We ran HSE06 on r2SCAN+rVV10 geometries on a freestanding (110)-oriented tetragonal Hf₀.₅Zr₀.₅O₂ (P42/nmc) thin film with a thickness of 6 cation layers (orientation given in the axes of a 3.6 × 3.6 × 5.2 Å cell, Hf planes alternating with Zr planes, 2 HCl per surface, in-plane cell area 26 Å²) (remark: not checked against measurements) and found that its energy of the parent bulk crystal relative to the bulk monoclinic (P21/c) phase is 124.8 meV per cation.

We ran r2SCAN on r2SCAN+rVV10 geometries on an unsupported (011) nanosheet comprising 8 cationic layers of orthorhombic Pca21-ZrO₂ (polar axis: c, surface substitution: one O by 2 F, substitutions per face: 3, cell area: 38 Å²) (remark: not checked against measurements) and found that its energy of the parent bulk crystal relative to the bulk monoclinic (P21/c) phase is 50.0 meV per cation and its electron potential energy in vacuum outside the positive polar surface minus that outside the negative one is -1.73 eV.

We ran one-shot HSE06 on r2SCAN+rVV10 orbitals and geometries on a freestanding (112)-oriented tetragonal HfO₂ (P42/nmc) thin film with a thickness of 7 cation layers (bare slab, Miller indices for a 3.6 × 3.6 × 5.2 Å cell) (remark: not checked against measurements) and found that its energy of the parent bulk crystal relative to the bulk monoclinic (P21/c) phase is 155.5 meV per cation.